DFT results

cyclo[C(C(CH)(CH<sub>3</sub>))CHCHC(CH<sub>3</sub>)CHCH]_ad + O_ad → cyclo[C(C(C)(CH<sub>3</sub>))CHCHC(CH<sub>3</sub>)CHCH]_ad + OH_ad on the (0001) surface of Ru
functional: optB88-vdW//rev-vdW-DF2
remark: not checked against measurements
reaction energy (each species adsorbed separately): 0.50 eV